Computed values

| formula | symmetry | case | theory | remark | result |
|---|---|---|---|---|---|
| amorphous HfO2 with 6.7 OH per nm² | - | Br atom (no bond to the surface; accepting 5 H bonds from O) of reacted HBr (split into Br (with no bond to the surface) and H (on O)), coverage 0.84 per nm² | r2SCAN+rVV10 | one small patch, and a learned potential made the glass; other products may be lower | minimum H···A hydrogen-bond distance with this atom as acceptor A and O as donor 2.29 Å; height above the topmost non-hydrogen atom of the adsorbate-free surface 0.3 Å |
| zinc-blende SiC (3C, F-43m) with 3.7% B substitution on the Si sublattice (1.8×10²¹ dopants/cm³) | - | periodic array of neutral dopants, at the undoped r2SCAN lattice, no spin-orbit coupling | TASK on r2SCAN geometries | not checked against measurements | Fermi energy measured down from the top of the valence band in the dopant-free host with as many holes and a uniform neutralizing background 0.187 eV |
| gas-phase ion-pair formation e⁻ + StBu → (CH3)2CS⁺ + CH3⁻ + e⁻ | - | parent molecule: tert-butanethiyl radical | B2GP-PLYP-D3(BJ)//ωB97X-D3(BJ) | not checked against measurements | 0 K thermochemical limit for the reaction 9.79 eV |
| the gas-phase reaction B(NH2)2(NMe2) → B(NH2)2 + NMe2 | - | - | PBE0-D3(BJ) | - | d(B-N) to the leaving ligand in the reactant 1.428 Å; summed Wiberg-Mayer bond order to the departing ligand 1.12; relaxed force constant (1/compliance constant) of the scissile bond 551 N/m; Bader fragment charge of the leaving ligand before dissociation -0.75 e; vertical electronic dissociation energy (unrelaxed fragments) 478 kJ/mol |
| gaseous CI | - | name: iodomethylidyne radical | ωB97M-V without VV10//ωB97X-D3(BJ) | - | μ 1.76 D |
| free pair of neutral titanium and silver atoms | - | lowest electronic state found, relative to the separate atoms | scalar-relativistic ωB97M-V | not checked against measurements | interaction energy at a separation of 0.25 Å 10600.5 eV; interaction energy at a separation of 0.3 Å 6946.9 eV; interaction energy at a separation of 0.35 Å 4665.7 eV; interaction energy at a separation of 0.4 Å 3265.0 eV; interaction energy at a separation of 0.45 Å 2354.6 eV; interaction energy at a separation of 0.5 Å 1743.3 eV |
| amorphous oxide with a metal composition of In:Ga:Zn = 2:1:3 | - | Zn atom (neighbours O at 1.90, 1.98 and 2.15 Å; H at 1.62 Å; nearest metal Ga at 2.63 Å; 1.62 Å from the defect) at an O vacancy holding one H (charge -1; as H on metal; the missing O was bonded to 2 In, 1 Ga and 1 Zn; nearest metals In at 2.1 Å, Zn at 2.1 Å, Ga at 2.1 Å, In at 2.2 Å and Zn at 3.3 Å) | LAK ΔSCF on r2SCAN geometries | not checked against measurements; a learned potential made the glass; metals trap two of the electrons, and in HSE06 such forms are almost never as stable as charge +1; includes a lasting rearrangement of the glass; without the cell's charged background, about 0.2 eV higher per unit of positive charge | ΔBE(Zn 2p) relative to the Zn mean in the defect-free film 0.61 eV |
| reaction Cu(acac)2* → Cu(acac)* + acac* on Al-terminated θ-CuAl2(001) precovered with 1.6 acac per nm² | - | 1.83 nm² cell, acac: acetylacetonate | r2SCAN+rVV10//rev-vdW-DF2 | the same calculation in rev-vdW-DF2 missed its lab check on clean surfaces' barriers; the surface itself rearranges; the layer rearranges into a higher form than its reference, and a lower one may exist; it may split as it lands; the barrier may be far too high, as the path may not begin at the reactant's lowest pose; the saddle has no imaginary mode on a rigid slab | transition-state energy relative to the adsorbed reactant 0.58 eV |
| perovskite (SrTiO3)_8 containing 6 substitutional Zr at Ti positions | - | one quasi-random cell, stress-free, space group P21, pseudocubic axes a ≤ b ≤ c | DFT-LDA | not checked against measurements; omits the quantum motion that keeps real SrTiO3 non-polar; includes local shifts around the defects | mean Ti polar displacement ⟨ua⟩ 0.000 Å; average polar displacement of Ti along b 0.000 Å; site-averaged Ti polar displacement δc 0.128 Å |
| bare W(110) versus amorphous SiO2 with 4.1 OH per nm² | - | initial uptake of HfI4 after the inhibitor acetylacetone (enol) (100 Pa; a full layer wherever it stays), precursor at 10 Pa | transition-state theory on rev-vdW-DF2//r2SCAN+rVV10 (no better than guessing on published processes) | this method missed its lab check on sticking probabilities; first steps on ideal surfaces, not a film's selectivity; one patch of a glass that a learned potential made; the reference surface relaxed to a lower form; the slab has a lower form; this approach missed its lab check on selectivity | log10 of the W(110)/SiO2 uptake rate ratio at 150 °C -19.8; log10 of the W(110)/SiO2 uptake rate ratio at 250 °C -17.7 |
| Pca2₁ ZrO2 with 12.5% Nb on cation sites and 6.25% N on anion sites | - | stress-free, one quasi-random Zr28Nb4O60N4 cell, lowest unconstrained path found for polarization reversal in 32 formula units | HSE06 on r2SCAN+rVV10 geometries | not checked against measurements | activation barrier for ferroelectric switching 33.6 meV per formula unit |
| Mg at the Σ5 (310)[001] symmetric tilt grain boundary in fcc Cu | - | substituting for Cu, 1.24 solute atoms per nm² | PBEsol + Landauer transport | the same calculation in r2SCAN missed its lab check on pure metals' clean boundaries; may not be converged | change in specific resistance relative to the clean grain boundary -0.004 fΩ m²; Sharvin-corrected specific resistance 0.148 fΩ m²; mean electron reflection probability 14.5 %; area-normalised Landauer conductance, G/A 0.9814 ×10¹⁵ S/m² |
| amorphous SiO2 with a surface OH concentration of 4.1 × 10¹⁴ cm⁻² | - | etch step (*O)3Si(OH) + HF(g) → (*O)2SiF(OH) + *OH (HF breaking the Si-O back bond), at a site where one Si atom starts bonded to O at 1.60, O at 1.63, O at 1.64, O at 1.64 Å, 1.45 nm² cell | RPBE//r2SCAN+rVV10 | not checked against measurements; one patch of a glass that a learned potential made; one site of one small amorphous model; the surface is metastable, as it has a lower form | pre-reaction adsorption energy, negative for a bound state -0.27 eV; reaction energy from the separated reactants to the product -1.05 eV; product energy relative to the isolated reactants, at the most favourable site found -1.27 eV |
| free-standing ZrO2 slab (parent phase: polar orthorhombic Pca21, orientation: (111), cation layers: 5) | - | polar axis c, at -3% biaxial strain, with 1 × (OH⁻ added on the positive face and H⁺ added on the negative face) per 43 Å² cell | r2SCAN on r2SCAN+rVV10 geometries | not checked against measurements; rough, as the bare film leaves this phase | reaction energy ΔE per +/− charge pair deposited on the surfaces of the adsorbate-free slab, with H2O as reactant (negative if downhill) -1.125 eV |
| asymmetric 48.2° grain boundary (5 -7 1)/(-1 -1 1) (Σ15) in fcc Ir | - | - | LAK + Landauer transport | the same calculation in r2SCAN missed its lab check | Sharvin-corrected specific resistance 0.634 fΩ m²; average probability that an electron coming from the (5 -7 1) grain is reflected 56.5 %; average probability that an electron coming from the (-1 -1 1) grain is reflected 53.3 %; area-normalised Landauer conductance, G/A 0.8666 ×10¹⁵ S/m² |
| free pair of neutral sodium and scandium atoms | - | lowest electronic state found, relative to the separate atoms | scalar-relativistic PBE0 | not checked against measurements | interaction energy at a separation of 2.6 Å 0.153 eV; interaction energy at a separation of 2.8 Å -0.093 eV |
| In-site Sb in free-standing InSe single layer | - | - | r2SCAN+rVV10 | - | equilibrium charge state at midgap 0.00 e |
| C | Fd-3m | Zn on C's site, charge -2, no free-carrier scattering, 1e20 defects/cm³ | r2SCAN + T-matrix and Boltzmann transport | this method missed its lab check on dopants that give free carriers | loss of lattice thermal conductivity (LTC) at 300 K 76 %; increase in thermal resistivity at 300 K 1.4 m K/kW |
| reaction GaH3(OH2)⁺(g) → GaH2(OH2)(g) + H⁺(g) | - | - | ωB97M-V//ωB97X-D3(BJ) | not checked against measurements | ΔE_diss(0 K) 7.73 eV |
| N(CH3)2 adlayer on Si-terminated CoSi2(111) | - | 1.12 nm² cell | rev-vdW-DF2 | not checked against measurements; the surface itself rearranges; a forced packing, past saturation | mean formation energy per adsorbate at 8.1 per nm², referenced to CH4(g), NH3(g) and H2(g) 3.01 eV |
| dissociation of adsorbed CH3NHC into adsorbed CH3NC and H on Ru(0001) | - | - | RPBE//rev-vdW-DF2 | - | transition-state energy relative to the adsorbed reactant 1.17 eV |
| interstitial H in amorphous In-Ga-Zn-O with an In:Ga:Zn atomic ratio of 4:2:3 | - | charge -1, with H bonded to In at 1.83 Å, In at 2.14 Å, and 2.48 Å from the nearest O | r2SCAN meta-GGA | a learned potential made the glass; this method's wavenumbers just missed their lab check | largest harmonic wavenumber of the hydrogen vibrations 1517 cm^-1; H Bader charge -0.46 e |
| the reaction Ta((CH3)3CNH)(NH)* + H* → Ta(NH)* + (CH3)3CNH2* on N-terminated ε-TaN(10-11) | - | - | harmonic transition-state theory on optB88-vdW//rev-vdW-DF2 | the same calculation in rev-vdW-DF2 missed its lab check on barriers; the saddle is only one stage's, and another may be higher; DFT didn't follow the whole path | log10 of the forward reaction rate per site in s⁻¹ at unit coverages and 200 °C -18.2; log10 of the forward reaction rate per site in s⁻¹ at unit coverages and 300 °C -12.5; log10 of the forward reaction rate per site in s⁻¹ at unit coverages and 400 °C -8.6; lg(k_rev/s⁻¹) at 300 °C, site-normalised, unit coverages -1.7 |
| CsCl-type RuGa | - | - | r2SCAN + Boltzmann transport | this method missed its lab check | intrinsic (phonon-limited) resistivity ρ at 295 K 10.3 μΩ cm; intrinsic (phonon-limited) resistivity ρ at 373 K 13.1 μΩ cm; intrinsic (phonon-limited) resistivity ρ at 673 K 23.6 μΩ cm |
| SiH3N(CH3)2 on Mo(110) | - | - | rev-vdW-DF2 | this method missed its lab check on binding energies; some starts fell apart, so it may be short-lived | free energy of adsorption with harmonic vibrational contributions at 200 °C and 10 Pa -1.58 eV; free energy of adsorption with harmonic vibrational contributions at 300 °C and 10 Pa -1.28 eV; free energy of adsorption with harmonic vibrational contributions at 400 °C and 10 Pa -0.98 eV |
| beta-Si3N4 | - | P-O pair (P_Si–O_N), charge -2, on the N site with 3 Si at 1.73 Å, atom: Si with 1 O at 1.63 Å and 3 N at 1.73 to 1.75 Å, 1.6 Å from the defect | r2SCAN meta-GGA | - | ground-state Bader charge of Si 3.12 e; Δq_Bader(Si) relative to the pristine bulk 0.04 e |
| InP | F-43m | O on P's site at the antiphase boundary on (110), after sliding sideways from the ideal structure, charge +1 | r2SCAN meta-GGA | not checked against measurements; the reference site may not be converged | E_seg at the site nearest the fault plane, negative for binding 0.283 eV; minimum segregation energy among sites near the fault, negative if attractive -0.284 eV |
| a-InGaZnO4 (cooling rate 3 K/ps) | - | O atom (bonded to 1 Ga and 3 Zn; 3.21 Å from the defect) at an O vacancy (charge 0; the missing O was bonded to 2 In, 1 Ga and 1 Zn; nearest metals Ga at 1.5 Å, Zn at 1.8 Å, In at 2.0 Å, In at 2.5 Å and Zn at 3.3 Å) | r2SCAN meta-GGA | such values missed their lab check; a learned potential made the glass | nuclear quadrupole coupling constant C_Q of ¹⁷O 2.70 MHz; electric field gradient asymmetry parameter 0.47 |
| single Cu adatom on clean GaN(10-10) | - | unreacted with the surface | rev-vdW-DF2 | the same calculation in r2SCAN+rVV10 missed its lab check | binding energy relative to the free atom (positive = bound) 2.19 eV |
| MgZn2-type ScOs2 | - | - | DFT (PBEsol) | not checked against measurements | ρ₀λ product along a (constant mean free path approximation) 16.4 ×10⁻¹⁶ Ω m²; resistivity–mean free path product for transport along c, constant-λ approximation 5.88 ×10⁻¹⁶ Ω m²; direction-averaged ρ₀λ product (constant mean free path approximation) 10.3 ×10⁻¹⁶ Ω m² |
| rutile cell of 8 TiO2 formula units with 1 Ti replaced with Al and 1 H inserted interstitially | - | lowest arrangement found, (101) film clamped to the lattice of SnO2, space group P1, the ideal rutile cell's axes | r2SCAN+rVV10 | this method missed its lab check; for one orientation of the dopants; the cell is polar, so this may be a frozen ferroelectric's response; r2SCAN+rVV10 missed a lab check of how strain shifts anatase's soft mode; undoped rutile TiO2 comes out much too soft | soft TO mode frequency for E ∥ a 60 cm^-1; soft-mode frequency (E ∥ b) 60 cm^-1; soft-mode wavenumber along c 60 cm^-1; relative contribution of the soft mode to the lattice dielectric constant along a 0.35; soft-mode fraction of the ionic dielectric constant along b 0.30; relative contribution of the soft mode to the lattice dielectric constant along c 0.28 |
| Sr10Al4Si6O | #71 | r2SCAN structure, axes a < b < c | HSE06 + Boltzmann transport with a constant mean free path | the same calculation in r2SCAN missed its lab check; the mean Hall coefficient's sign depends on the scattering that is assumed; so anisotropic that a polycrystal's value can lie far from the mean; numerically unsure, as it hardly conducts in one direction | Hall carrier density at 295 K from the absolute value of the average Hall coefficient 0.139 ×10²² cm⁻³ |